Ti3BO (Pnma), (021) surface; DFT (r2SCAN); surface energy γ: 2.4 J/m^2
Mn2Al2O7 (P-1), (021) surface; DFT (r2SCAN); surface energy γ: 1.6 J/m^2
KLi4Ba3H11 (P212121), (011) surface; DFT (r2SCAN); surface energy γ: 0.5 J/m^2
Zr3Ta3Si2B (P-62m), (11-20) surface; DFT (r2SCAN); surface energy γ: 2.4 J/m^2